Calculated properties

thermal ALD of MoSi2 on Mo/Si-terminated tetragonal MoSi2(110) from Mo(PF3)6, then SiHCl3, then H2, doses: 10 Pa for 2 s then 100 Pa for 10 s then 100 Pa for 10 s, with 5 s purges / a mean-field microkinetic model on r2SCAN+rVV10//rev-vdW-DF2 (worse than guessing on published processes) (remark: this model missed its lab check; some by-products' volatility is assumed; no growth of MoSi2; that may be false, as this functional puts deposition too far uphill) / net Mo deposition per ALD cycle at 400 °C 0.00 atoms/nm² / net Si deposition per ALD cycle at 400 °C 0.00 atoms/nm²
thermal ALD of Mo on Mo(111) from MoO2(acac)2, then O2, then H2, doses: 10 Pa for 2 s then 100 Pa for 10 s then 100 Pa for 10 s, with 5 s purges, acac: acetylacetonate / a mean-field microkinetic model on RPBE//rev-vdW-DF2 (worse than guessing on published processes) (remark: this model missed its lab check; the precursor already loosens a ligand as it lands; the model has no sink for the precursor's carbon, so any that stays limits growth; a real surface may go on oxidising; saturation is unsure, as dense layers rebuild the surface; etching; that may be false, as this functional puts deposition too far uphill; etching may be this functional's error) / net Mo deposition per ALD cycle at 400 °C -3.9 atoms/nm²